{"compound": "bare Mo(110)", "system": "Si atom (bonded to 3 O and C) of intact adsorbed (3-aminopropyl)triethoxysilane, coverage 0.65 per nm²", "method": "r²SCAN on r²SCAN+rVV10 geometries", "Bader charge on Si in the ground state [e]": 2.96, "Q_Bader of Si (final state, incl. core-hole charge) [e]": 2.52, "increase in the adsorbate's Bader electron population with the core hole (an overestimate of the charge transfer)": 0.79}
{"compound": "MgSiO3 with an amorphous structure", "system": "reaction Mg-O + H2 → Mg-H + H-O of one molecule with one Mg-O bond, one scissile bond of 1.91 Å picked for a low-energy TS, attacked Mg centre bearing 5 O, departing O bearing 1 Si and 2 Mg at 88° and 170° to the scissile bond", "method": "PBE0-D3(BJ) on r²SCAN+rVV10 geometries", "remark": "not checked against measurements; a learned potential made the glass; other bonds change too; the search is unsure in glasses with a metal", "insertion energy of the intact molecule from the gas phase to a site beside the bond in the empty glass [eV]": -0.09}
{"compound": "Ge(100)-(2×1), with one H on each dimer atom", "system": "recoil ejection of H from the surface, kick along the outward normal to the H atom, which has 1 H-Ge bond to the surface and is outermost, 1.28 nm² cell at 0 K", "method": "r²SCAN molecular dynamics", "remark": "this method missed its lab check on differences between elements' cohesive energies", "min. recoil energy required for ejection [eV]": 3.22, "threshold recoil energy as a multiple of the removal energy without relaxation": 1.02}
{"compound": "gas-phase oxidative addition WCp2 + NH3 → WH(NH2)Cp2", "method": "transition-state theory with Eckart tunneling on ωB97M-V//ωB97X-D3(BJ)", "remark": "this method missed its lab check on rates; needs a change of spin, so may be far slower; another path, which needs no crossing of spins, may set the rate; may be far slower at low pressure; strong spin-orbit coupling is left out", "log10 of the singlet-channel reaction efficiency k/k_coll at 100 °C in the high-pressure limit": -10.2, "log10 of the singlet-channel reaction efficiency k/k_coll at 200 °C in the high-pressure limit": -9.1, "log10 of the singlet-channel reaction efficiency k/k_coll at 300 °C in the high-pressure limit": -8.3, "log10 of the singlet-channel reaction efficiency k/k_coll at 400 °C in the high-pressure limit": -7.6}